Simulation summary

SnSi$_7$ (P-43m, No. 215) | DFT-LDA | atomic volume 21.2 A^3/atom